First-principles data

1. amorphous Si3N4 with 4.3 NH2 and 4.3 NH per nm², reaction [CO2]H* + RuO4 → [CO2]ORuO2(OH)* at a full inhibitor layer of HCOOH (bound by HCOOH + NH2* → CHO2* + NH3; 4.3 per nm²), less one molecule per cell,, 1.16 nm² cell, gas at 10 Pa: transition-state theory on rev-vdW-DF2//r2SCAN+rVV10 (remark: not checked against measurements; its edge-sharing tetrahedra may be unusually reactive; one patch of a glass that a learned potential made; the slab has a lower form; with estimated vibrations) log10 of the site-normalized net reaction rate in s⁻¹ at 150 °C, with competing channels neglected -1.1, log10 of the site-normalized net reaction rate in s⁻¹ at 250 °C, with competing channels neglected -0.8, log10 of the site-normalized net reaction rate in s⁻¹ at 350 °C, with competing channels neglected -0.8
2. the Σ59 (3 3 10)[1-10] symmetric tilt grain boundary in bcc W: PBEsol + Landauer transport (remark: the same calculation in r2SCAN missed its lab check) area-specific resistance 1.39 fΩ m², electron reflection coefficient R (mean) 56.8 %, area-normalized Landauer conductance 0.4086 ×10¹⁵ S/m²